Computed values

| crystal | case | method | remark | Zn 1s binding energy shift without final-state effects, relative to the Zn average in the defect-free film [eV] | Zn 1s binding energy shift without final-state effects, relative to the same atom in the absence of the defect [eV] |
|---|---|---|---|---|---|
| amorphous indium zinc oxide with an atomic In:Zn ratio of 1:5 | Zn atom (bonded to 4 O; 3.31 Å from the defect) at an O vacancy with one H 2.3 Å away (charge -1; as H on metal; the missing O was bonded to 1 In and 4 Zn; the metals nearest to the vacant site are Zn at 1.5 Å, Zn at 1.7 Å, Zn at 2.0 Å, Zn at 2.4 Å and In at 2.4 Å) | DFT (r2SCAN) | not checked against measurements; a learned potential made the glass; it may ionize in a larger cell; metals trap two of the electrons, and in HSE06 such forms are almost never as stable as charge +1; without the cell's charged background, about 0.2 eV higher per unit of positive charge; with the core hole its sign may differ | 0.28 | -0.05 |
| amorphous indium zinc oxide with an atomic In:Zn ratio of 1:3 | Zn atom (bonded to 4 O; 2.16 Å from the defect) at an O vacancy holding one H (charge +1; as H on metal; the missing O was bonded to 1 In and 3 Zn; nearest metals In at 1.8 Å, Zn at 2.1 Å, Zn at 2.2 Å, Zn at 2.2 Å and In at 3.3 Å) | DFT (r2SCAN) | not checked against measurements; a learned potential made the glass; without the cell's charged background, about 0.2 eV higher per unit of positive charge; with the core hole its sign may differ | -0.41 | -0.20 |